PET-OMat-S (machine-learned potential) gives Zr on the Sn site in SnOS [P2$_1$3, #198] (sublattice concentration 1/8) an energy of substitution of -4.98 eV.
r2SCAN meta-GGA predicts that In on the Ga site (site 1 of 3) in Ga$_5$Al$_2$Sb$_7$ [Imm2, #44] (sublattice concentration 1/10) has an energy of substitution of 0.04 eV.
r2SCAN meta-GGA gives B on the Si site (site 2 of 2) in HfZrSi$_2$O$_8$ [I$\bar{4}$m2, #119] (sublattice concentration 1/8) an energy of substitution of 4.26 eV.
PBE+D3(BJ) gives O on the P site (next to 1 Al and 3 In) in InAl$_2$P$_2$As [P3m1, #156] (sublattice concentration 1/8) (remark: doubtful: it includes the strain energy of another functional's geometry) an energy of substitution of -1.95 eV.
DFT (PBEsol) gives Ni on the Si site in TiSi [Cmmm, #65] (sublattice concentration 1/16) an energy of substitution of -0.13 eV.
rSCAN gives Y on the Sr site in KSrVO$_4$ [Pnma, #62] (sublattice concentration 1/4) (remark: doubtful: it includes the strain energy of another functional's geometry) an energy of substitution of 0.08 eV.
MACE-MPA-0 (machine-learned potential) gives In substituting for Ga in SrGaAl2Si [P-3m1] (1 in 8) an energy of substitution of 0.54 eV.
r2SCAN+D3(BJ) predicts that I substituting for Se (site 3 of 4) in Bi3Sb3Se4Te5 [P1] (1 in 8) (remark: doubtful: it includes the strain energy of another functional's geometry) has an energy of substitution of 0.32 eV.
SevenNet-l3i5 (machine-learned potential) gives O on the B site in AlB2-type MgB$_2$ [P6/mmm, #191] (sublattice concentration 1/16) an energy of substitution of -1.82 eV.
PET-OMat-S (machine-learned potential) gives I on the S site in NbWS$_2$Se$_2$ [P$\bar{6}$m2, #187] (sublattice concentration 1/8) (remark: doubtful: it includes the strain energy of another functional's geometry) an energy of substitution of 1.66 eV.
MACE-MPA-0 (machine-learned potential) predicts that Mn on the Re site in Re$_2$C [P6$_3$/mmc, #194] (sublattice concentration 1/16) has an energy of substitution of 0.27 eV.
DFT (PBE) gives Ge on the Pb site in SiPb [P6$_3$mc, #186] (sublattice concentration 1/18) an energy of substitution of -0.55 eV.
SevenNet-0+D3(BJ) (machine-learned potential) gives Ge on the As site in Al$_2$PAs [R3m, #160] (biaxial ε$_∥$ = +1.2% in (0001) ({111} in cubic indices), 1/7 substitution) an energy of substitution of 1.10 eV.
DFT (PBEsol) gives Al on the Ge site (6-fold site) in Ge$_2$SiN$_4$ [Imma, #74] (sublattice concentration 1/8) (remark: doubtful) an energy of substitution of -1.29 eV.
DFT (PBEsol) predicts that Si substituting for Ga in SrLaGaO4 [I4mm] (1 in 5) has an energy of substitution of -0.90 eV.
DFT (PBEsol) predicts that Ag on the Sr site in cubic SrTiO$_3$ (sublattice concentration 1/8) has an energy of substitution of 7.94 eV.
PET-OMat-S (machine-learned potential) gives Ga on the Zn site (next to 8 Al and 4 Zn) in Zn$_3$Al$_5$ [P2/m, #10] (sublattice concentration 1/12) an energy of substitution of 0.05 eV.
MACE-MPA-0 (machine-learned potential) gives Sc on the Ti site (site 3 of 3) in Ti$_3$PtSi$_4$ [Pm, #6] (sublattice concentration 1/12) an energy of substitution of 0.07 eV.
DFT (PBE) gives Al on the In site (4-fold site) in tetragonal InTe (sublattice concentration 1/16) (remark: doubtful) an energy of substitution of -0.35 eV.
r2SCAN meta-GGA gives Sb substituting for Te (site 1 of 6) in CdHgZnTe3 [P1] (1 in 18) (remark: doubtful: it includes the strain energy of another functional's geometry) an energy of substitution of 1.41 eV.
SevenNet-0+D3(BJ) (machine-learned potential) gives O on the N site (site 1 of 8) in GeSi$_5$N$_8$ [Pm, #6] (sublattice concentration 1/24) an energy of substitution of -1.57 eV.
SevenNet-l3i5 (machine-learned potential) gives Sb on the Ge site (next to 1 Ge and 3 Si) in Ge$_3$Si$_3$C$_2$ [P3m1, #156] (sublattice concentration 1/12) (remark: doubtful: it relaxed to a cell whose proportions differ from the given one's by over 8%) an energy of substitution of 0.76 eV.
WC predicts that Cu on the Zn site (4-fold site) in Co$_3$Zn$_2$O$_8$ [P6$_3$mc, #186] (sublattice concentration 1/4) (remark: doubtful: it includes the strain energy of another functional's geometry) has an energy of substitution of 2.02 eV.
DFT (PBEsol) gives Cl on the O site (site 2 of 3) in Te$_2$GeO$_6$ [P2$_1$/c, #14] (sublattice concentration 1/24) an energy of substitution of 2.36 eV.
DFT (PBEsol) gives Si on the N site in calcite-type NaNO$_3$ (sublattice concentration 1/6) an energy of substitution of -3.07 eV.
DFT (PBE) predicts that C substituting for Ge in GeSi5 [P-1] (1 in 4) (remark: doubtful: it includes the strain energy of another functional's geometry) has an energy of substitution of 1.64 eV.
DFT (PBE) gives Be substituting for Al in Ga3AlAs4 [Amm2] (1 in 4) (remark: doubtful) an energy of substitution of 1.02 eV.
DFT (PBE) gives In on the Si site in Zr$_3$Cu$_4$Si$_2$ [P31m, #157] (sublattice concentration 1/6) an energy of substitution of 2.00 eV.
r2SCAN meta-GGA predicts that In substituting for Si (site 2 of 2) in Si3CO8 [C2] (1 in 12) (remark: doubtful: it includes the strain energy of another functional's geometry) has an energy of substitution of 6.70 eV.
DFT (PBEsol) gives Mg on the In site in Sc$_2$InN$_3$ [P$\bar{3}$m1, #164] (sublattice concentration 1/8) an energy of substitution of -1.34 eV.
SevenNet-0 (machine-learned potential) gives In on the Ge site (next to 2 Ge and 2 Si) in Ge$_5$Si [Cm, #8] (+1% (001) epitaxial strain, dopant fraction 1/25) an energy of substitution of 0.62 eV.
DFT-LDA predicts that Sc on the Y site (site 1 of 2) in Y$_4$HfZrO$_{10}$ [Amm2, #38] (sublattice concentration 1/8) (remark: doubtful: it includes the strain energy of another functional's geometry) has an energy of substitution of 0.27 eV.